Simulation summary

GaSiO3 (P-31m), (11-20) surface, 4.7 Å film by TASK (remark: doubtful: the cells may differ in a second way, such as a distortion that only some of them made, so their differences needn't come from the stated change) → valence band maximum below the vacuum level 7.28 eV
ordered Sn₀.₂Ge₀.₈Te(010) (Cm, monoclinic), 8.4 Å film by r2SCAN+rVV10 → valence band maximum below the vacuum level 4.66 eV